DFT results

Formula  Theory  Heat of formation [eV atom⁻¹]
ThCr2Si2-type LaPd₂As₂  PET-OMAD-S (machine-learned potential)  -0.93